MoIr3 (space group P63/mmc), Ti substituting for Ir, 1 in 18 / r2SCAN / density of states within about 0.4 eV of the Fermi energy 0.668 states/eV per atom
tetragonal Pt$_{14}$FeTi (space group P4/mmm) / BEEF-vdW / density of states within about 0.4 eV of the Fermi energy 1.071 states/eV per atom / spin polarisation near the Fermi level -4.14 % / highest spin moment of any atom 3.212 μB